| crystal | symmetry | method | V/N [Å3/atom] |
|---|---|---|---|
| Ti₃Re₂₃Si₃ | R3m, no. 160 | r2SCAN meta-GGA | 15 |
| AuIn3O6 | P-1 | r2SCAN meta-GGA | 12 |
| LiMg₂InO₄ | Cmmm, no. 65 | r2SCAN+rVV10 | 10 |
| Cs₂Cu₄Te₃S₁₂ | R3, no. 146 | r2SCAN+rVV10 | 29 |